tetragonal Be₂SeTe in I-42d, no. 122 was studied in LDA, where its formation energy equals -0.56 eV per atom. Within optB88-vdW, PtPbPO6 in P312 is found to have a formation energy of -1.39 eV per atom. Within optPBE-vdW, rhombohedral Hg₃BeSe₂Te₂ in R3m, no. 160 is found to have a formation energy of -0.09 eV per atom. Within HSE06+D3(BJ), HfTiTe6 in Pm is found to have a formation energy of -0.69 eV per atom. hexagonal Ta₂WNbP₄ in P-6m2, no. 187 was studied in RPA@r2SCAN, where its formation energy equals -0.87 eV per atom. Within PET-MAD-S 1.6 (machine-learned potential), Ba3SrLi3AgAs4 in Cm is found to have a formation energy of -1.14 eV per atom. Within LDA, orthorhombic CsTlCaBrI₃ in Imm2, no. 44 is found to have a formation energy of -1.64 eV per atom. Within r2SCAN, tetragonal HfZrPb in P4/nmm, no. 129 is found to have a formation energy of -0.23 eV per atom. Within LAK, rhombohedral ZnCP₂ in R-3m, no. 166 is found to have a formation energy of 0.48 eV per atom. hexagonal Hf₄ZnAlO₂ in P-6m2, no. 187 was studied in r2SCAN, where its formation energy equals -1.31 eV per atom. rhombohedral CdGa₄P₄S in R3m, no. 160 was studied in PBEsol, where its formation energy equals -0.44 eV per atom. TiCu3 in P4/mmm was studied in PET-OMAD-S (machine-learned potential), where its formation energy equals -0.03 eV per atom. rhombohedral GaAl₃As₃Bi in R3m, no. 160 was studied in r2SCAN, where its formation energy equals -0.39 eV per atom. trigonal TiV₂SiC₄ in P3m1, no. 156 was studied in mBEEF, where its formation energy equals -0.03 eV per atom. Within PET-OMat-S+D3(BJ) (machine-learned potential), monoclinic InPS₂Se₂ in C2, no. 5 is found to have a formation energy of -0.35 eV per atom. Within SOGGA11, orthorhombic sodium auride (NaAu) in Cmcm, no. 63 is found to have a formation energy of -0.11 eV per atom.